{"compound": "BaPtZnIn", "space_group": "R3m", "method": "r2SCAN meta-GGA", "a-axis length [angstrom]": 4.507, "c lattice constant [angstrom]": 18.19, "D_calc [g/cm^3]": 7.982, "average nearest-neighbor distance [angstrom]": 2.883}
{"compound": "FeMn4", "space_group": "I4/m", "system": "at 12 GPa", "method": "DFT (PBEsol)", "a-axis length [angstrom]": 5.443, "c lattice constant [angstrom]": 3.387, "D_calc [g/cm^3]": 9.120, "average nearest-neighbor distance [angstrom]": 2.391, "minimum first-shell distance around Mn [angstrom]": 2.384, "maximum distance from Mn to its first-shell neighbors [angstrom]": 2.459}
{"compound": "InB3N4", "space_group": "Cm", "system": "+0.5% biaxial strain in the (001) plane", "method": "r2SCAN meta-GGA", "a-axis length [angstrom]": 9.524, "b [angstrom]": 2.667, "c lattice constant [angstrom]": 5.699, "D_calc [g/cm^3]": 4.828, "average nearest-neighbor distance [angstrom]": 1.570, "minimum first-shell distance around N [angstrom]": 1.468}
{"compound": "ordered In0.75Al0.25P0.75As0.25", "space_group": "Cm", "method": "HSE06 hybrid DFT", "a-axis length [angstrom]": 8.268, "b [angstrom]": 8.254, "c lattice constant [angstrom]": 7.138, "D_calc [g/cm^3]": 4.500, "average nearest-neighbor distance [angstrom]": 2.456, "∠(a, c) of the conventional cell [°]": 125.2}
{"compound": "ordered Ga0.75Al0.25N", "space_group": "I-42m", "system": "[001] axis strained uniaxially by -3%", "method": "r2SCAN meta-GGA", "a-axis length [angstrom]": 4.521, "c lattice constant [angstrom]": 8.668, "D_calc [g/cm^3]": 5.478, "average nearest-neighbor distance [angstrom]": 1.907, "minimum first-shell distance around Al [angstrom]": 1.882, "maximum distance from Al to its first-shell neighbors [angstrom]": 1.882}
{"compound": "BaSrZrNbO6", "space_group": "F-43m", "method": "r2SCAN meta-GGA", "a-axis length [angstrom]": 8.245, "D_calc [g/cm^3]": 5.985, "average nearest-neighbor distance [angstrom]": 2.209}
{"compound": "FrPtH2", "space_group": "Cmcm", "method": "r2SCAN meta-GGA", "a-axis length [angstrom]": 5.923, "b [angstrom]": 11.76, "c lattice constant [angstrom]": 5.378, "D_calc [g/cm^3]": 7.449, "average nearest-neighbor distance [angstrom]": 2.097}
{"compound": "ordered In0.25Ga0.625Al0.125P", "space_group": "P3m1", "method": "r2SCAN meta-GGA", "a-axis length [angstrom]": 3.923, "c lattice constant [angstrom]": 25.97, "D_calc [g/cm^3]": 4.093, "average nearest-neighbor distance [angstrom]": 2.393}
{"compound": "Li2LaYTe4", "space_group": "P2/m", "method": "r2SCAN meta-GGA", "a-axis length [angstrom]": 7.549, "b [angstrom]": 4.457, "c lattice constant [angstrom]": 7.726, "D_calc [g/cm^3]": 5.109, "average nearest-neighbor distance [angstrom]": 3.086, "∠(a, c) of the conventional cell [°]": 109.9}
{"compound": "ordered Cs1.5Rb0.5Te", "space_group": "P-4m2", "system": "under biaxial strain of +1.5% in the (001) plane", "method": "r2SCAN meta-GGA", "a-axis length [angstrom]": 6.367, "c lattice constant [angstrom]": 8.748, "D_calc [g/cm^3]": 3.462, "average nearest-neighbor distance [angstrom]": 3.852, "minimum first-shell distance around Rb [angstrom]": 3.831, "maximum distance from Rb to its first-shell neighbors [angstrom]": 3.831}
{"compound": "Sc2PdZn", "space_group": "Immm", "method": "r2SCAN meta-GGA", "a-axis length [angstrom]": 4.687, "b [angstrom]": 4.688, "c lattice constant [angstrom]": 6.619, "D_calc [g/cm^3]": 5.977, "average nearest-neighbor distance [angstrom]": 2.869, "mean bond length at the Sc site for 8-fold coordination [angstrom]": 2.869}
{"compound": "AlB7N8", "space_group": "P3m1", "system": "+1% biaxial strain in the (0001) plane", "method": "r2SCAN meta-GGA", "a-axis length [angstrom]": 2.646, "c lattice constant [angstrom]": 17.34, "D_calc [g/cm^3]": 3.392, "average nearest-neighbor distance [angstrom]": 1.574, "minimum first-shell distance around B [angstrom]": 1.531, "maximum distance from B to its first-shell neighbors [angstrom]": 1.618}